Formula & Space group & Case & Theory & Remark & Result \\
\hline
MgGa$_2$Te$_4$ & R$\bar{3}$m & sheet, 2 layers & rVV10 & doubtful & work function Φ 4.58 eV \\
MgAuP & P3m1 & (11-20) surface, 10.3 Å film & vdW-DF3-opt1 & - & calculated direct band gap 0.224 eV \\